According to HSE06, LiCaPO4 (lithium calcium phosphate) in I-4 has a calculated electronic band gap of 7.6 eV.